A surface F atom (bonded to 2 Hf, and to Hf of the adsorbate; 0.1 Å above the adsorbate-free surface's top heavy atom) beside intact adsorbed Hf(NMe2)4 on fluorine-terminated m-HfO2(001) with a bridging F density of 7.6 nm⁻² (surface concentration Γ = 0.95 nm⁻²) was studied in PBEsol ΔSCF on r2SCAN+rVV10 geometries (remark: its lab check passed, but had no case like this; one of several forms of this termination; the surface is metastable, as it has a lower form), where its F 1s binding energy (referenced to the vacuum level of the adsorbate-free surface, calibrated to one measured line) equals 691.27 eV.